According to EAM (force field), CoPdPt7 (space group No. 42) has a Θ_D (elastic) of 266.8 K.

According to r²SCAN, Nb5Pt (space group No. 2) has a Θ_D (elastic) of 314.5 K.

According to MACE-MPA-0 (machine-learned potential), HfTiZr2O2 (space group Pm) has a Θ_D (elastic) of 412.3 K.

At the PET-MAD-S 1.6 (machine-learned potential) level, ordered Ba0.5Sr0.25Ca0.25S (space group No. 10) shows a Θ_D (elastic) of 311.6 K.